1. LaSc2N (R-3m): MS-PBEl E_form -0.8 eV per atom
2. HfHgCl6 (#148), +4.5% [0001] uniaxial strain, lateral dimensions fixed: DFT-PBEsol lowest zone-centre optic mode frequency (negative when imaginary) 42.10 1/cm, mean electronic dielectric constant ε∞ 4.535, static refractive index n(0) averaged over directions 2.130, birefringence (ne − no) 0.105
3. ScZrPd4Ga2 (P-6m2): DFT-PBEsol (remark: without LO-TO splitting) top zone-centre optical mode 219 1/cm
4. Ag2Na3F4Br (#8): r²SCAN+D3(BJ) (remark: doubtful) hole eff. mass (directional harmonic avg.) 2.602 m₀